Task: estimate the r2SCAN+rVV10 with HSE06 band edges result for a Se vacancy in As1 La1 Se1 Sr1 in R3m (remark: further charges may be stable).
Answer: (+/2+) CTL above the VBM 0.69 eV and (+/2+) CTL below the CBM 0.68 eV

Task: estimate the DD-RSH-CAM result for a Li atom occupying a Cd lattice site in Al4 Cd1 S1 Sb4 in R3m.
Answer: (−/0) CTL above the VBM 0.05 eV and (−/0) CTL below the CBM 1.40 eV

Task: estimate the r²SCAN result for the (110) As2 Cu5 surface in Ibam (terminated by a half layer of Cu, with As and Cu beneath).
Answer: work function Φ 5.0 eV

Task: estimate the PBE0 result for Ga on Al's site next to a vacancy of N in wurtzite AlN in P63mc.
Answer: binding energy of the complex for (Ga(Al)-V(N))³⁺ from Ga(Al)⁰ + V(N)³⁺ (positive = bound) 0.40 eV, binding energy of the complex for (Ga(Al)-V(N))²⁺ from Ga(Al)⁰ + V(N)²⁺ (positive = bound) 0.39 eV, binding energy of the complex for (Ga(Al)-V(N))⁺ from Ga(Al)⁰ + V(N)⁺ (positive = bound) 0.48 eV, binding energy of the complex for (Ga(Al)-V(N))⁰ from Ga(Al)⁰ + V(N)⁰ (positive = bound) 0.65 eV, binding energy of the complex for (Ga(Al)-V(N))⁻ from Ga(Al)⁰ + V(N)⁻ (positive = bound) 0.94 eV and binding energy of the complex for (Ga(Al)-V(N))²⁻ from Ga(Al)⁰ + V(N)²⁻ (positive = bound) 1.11 eV

Task: estimate the HSE06 result for the Cu-C pair (Cu(i)–C(O)) in alpha-quartz SiO2 (remark: the host may rearrange around C_O–Cu_i(-3); C_O–Cu_i(-3) may not be converged; shallow levels aren't counted).
Answer: most negative thermodynamically stable charge state -3 e

Q: What does r2SCAN with HSE06 band edges give for interstitial H in CaGa2O4 in P21/c (in the growth that favours it most)?
A: The formation energy ΔE_f with the Fermi level at the center of the bandgap is 0.20 eV.

Task: estimate the r2SCAN+rVV10 with HSE06 band edges result for a Br atom occupying a Te lattice site in Bi1 Si1 Te3 in P-31m (at the defect's most favorable μ limit).
Answer: formation energy ΔE_f with the Fermi level at the center of the bandgap 0.72 eV

Task: estimate the r2SCAN+rVV10 result for Bi3InSn2Se8 in C2/m.
Answer: E_form -0.5 eV atom⁻¹

Task: estimate the r²SCAN result for a randomly mixed alloy of CuAl0.25In0.75S2 in I-42d.
Answer: cell volume per atom 20 Å³/atom

Q: What does HSE06 give for interstitial As diffusion in β-Ga2O3 (q = +3)?
A: The ΔE_m ([0 1 0] direction) is 0.83 eV.

Q: What does HSE06 give for a Sr vacancy in tetragonal SrTiO3 (remark: By its imaginary polar vibration the perfect crystal would distort at 0 K, and these numbers are for the undistorted form)?
A: The (2−/2+) CTL above the VBM is 0.65 eV and the (2−/2+) CTL below the CBM is 2.74 eV.

Q: What does r2SCAN+rVV10 with HSE06 band edges give for a Fe atom occupying a Mg lattice site in Cu2 Mg1 Si1 Te4 in I-42m (remark: further charges may be stable)?
A: The (0/+) CTL above the VBM is 0.07 eV, the (0/+) CTL below the CBM is 1.50 eV, the (−/0) CTL above the VBM is 1.27 eV and the (−/0) CTL below the CBM is 0.29 eV.

Task: estimate the HSE06 result for a La self-interstitial in orthorhombic LaTaO4 (remark: The perfect crystal gains by a distortion that a defect or a carrier set off in another calculation, so it is probably unstable at 0 K, and these numbers are for the undistorted form).
Answer: E_ZPL (hole capture, initial charge +2) 4.52 eV, reorganisation energy λ for hole capture by a centre of charge +2 0.91 eV, mean phonon energy ħω for hole capture at q = +2 71 meV, Huang–Rhys factor (lower bound) for hole capture in the +2 charge state 12.8, classical barrier ΔE_b for non-radiative hole capture in the +2 charge state 3.61 eV and peak photon energy emitted if hole capture by the +2 charge state is radiative 3.62 eV

Q: What does r²SCAN give for the (001) Ba3 Ga3 Si1 surface in Imm2 (Ba-terminated, with Ga beneath)?
A: The work function Φ is 2.0 eV.

Q: What does r2SCAN with HSE06 band edges give for an O vacancy in Ruddlesden-Popper Ca3Ti2O7 (4a site, fractional coordinates 0, 0.32, 0.55, growth limit where the defect forms most readily) (remark: further charges may be stable)?
A: The formation energy ΔE_f with the Fermi level at the center of the bandgap is -3.00 eV.

As measured, Cu1 I1 (F-43m) has an ionisation energy of 6 eV (photoemission threshold).
Q: What does r2SCAN+rVV10 give for the (0001) Cu1 I1 surface in P-3m1 (I-terminated, with Cu beneath, from the bulk band edges)?
A: The ionisation energy is 4.9 eV.